First-principles data

* Cu₅Ag₄ (space group P-1, no. 2), (001)-oriented surface, thickness t = 11.6 Å: DFT-PBEsol E_surf 1.29 J/m²